Simulation summary

| Formula | Symmetry | System | Theory | Remark | Result |
|---|---|---|---|---|---|
| trigonal YOF | - | substitutional calcium on the yttrium site (Ca_{Y}) | DD-RSH-CAM | the carriers may be the host's own; a charge may not be stable; a further charge may be stable; this method missed its lab check | upper limit of the stable charge-state range 2 e |
| diamond cubic Si | Fd-3m | Se on Si's site next to interstitial Cl, charge 0, spin 1/2, about Cs symmetry, nucleus: Si with 4 Si at 2.35 to 2.36 Å, 4.65 Å from the atom with the most spin, mean of 2 alike | PBEsol on HSE06 geometries | probably depends on the cell's size; sensitive to the k-mesh; the isotropic part lacks core polarization | isotropic hyperfine interaction with the ²⁹Si nucleus -24.5 MHz; anisotropic ²⁹Si hyperfine constant b (A∥ = a + 2b) -0.12 MHz |
| reaction Hf(MeCp)2N* + H* → Hf(MeCp)N* + MeCpH* on Hf/N-terminated HfN(100) | - | MeCpH: 1-methylcyclopentadiene | harmonic transition-state theory on optB88-vdW//rev-vdW-DF2 | the same calculation in rev-vdW-DF2 missed its lab check on barriers; an adsorbate's ring lies on the surface, and has nearly left its metal; the saddle is only one stage's, and another may be higher; the barrier may be far too high, as the path may not begin at the reactant's lowest pose; DFT didn't follow the whole path | log₁₀(k_1/s⁻¹), forward step, per site with θ = 1 for each adsorbed reactant, T = 200 °C -7.8; log₁₀(k_1/s⁻¹), forward step, per site with θ = 1 for each adsorbed reactant, T = 300 °C -4.2; log₁₀(k_1/s⁻¹), forward step, per site with θ = 1 for each adsorbed reactant, T = 400 °C -1.7 |
| interstitial hydrogen in amorphous indium tungsten oxide (In:W = 14:1) | - | model 1 (156 atoms/cell), Fermi level at E_C, reservoir ½H2 | HSE06 (relaxed in HSE06) | a learned potential made the glass; not checked against measurements; includes a lasting rearrangement of the glass | energy of formation at the most favourable site as a hydroxyl group with two neighbouring trapped electrons (charge -1) 0.34 eV |
| borosilicate glass with four B to 15 Si (modelled as Si30B8O72) | - | reaction Si-O + HCl → Si-Cl + H-O of one molecule with one Si-O bond, at one 1.62 Å bond picked as typical, with the attacked Si bonded to 4 O, and the leaving O to 2 Si at an angle of 151° to the bond | rev-vdW-DF2 on r2SCAN+rVV10 geometries | barely checked against measurements; the glass is a bond-switching model; probably about 0.2 eV too low, to judge by coupled cluster on molecules | E(TS) − E(free molecule) − E(empty glass) 1.57 eV; activation energy E_a from the lowest-energy pre-reaction state at the bond 2.01 eV |
| protonolysis reaction MoCl2F4(g) + HCl(g) → MoCl3F3(g) + HF(g) | - | - | ωB97X-D3(BJ) | - | length of the reacting Mo–F bond in the first reactant 1.83 Å; Mayer bond order in reactant 1 of the Mo–F bond involved in the reaction 0.94; Hirshfeld atomic charge on molybdenum in reactant 1 0.99 e; length of the reacting H–Cl bond in the second reactant 1.28 Å; Mayer bond order (MBO) of the reactive H–Cl bond in the second reactant 0.99 |
| ZrSiO4 | I41/amd, no. 141 | substitutional tungsten on the silicon site (W_{Si}) | r²SCAN | - | nearest-neighbor W-O distance (charge state -1) 1.91 Å; distance of the W atom from the lattice site, charge -1 0.00 Å; nearest-neighbor W-O distance (charge state -3) 1.91 Å; distance of the W atom from the lattice site, charge -3 0.31 Å; nearest-neighbor W-O distance (charge state -4) 1.88 Å; distance of the W atom from the lattice site, charge -4 0.46 Å |
| Ag diffusing along the Σ7 (321) grain boundary with symmetric tilt about [-111] in face-centred cubic Rh | - | - | r²SCAN | this method missed its lab check | ΔE_sub of Ag relative to the most stable Ag state there 0.00 eV; energy of substitutional Ag paired with an Rh-site vacancy, relative to the lowest-energy Ag state there 0.49 eV |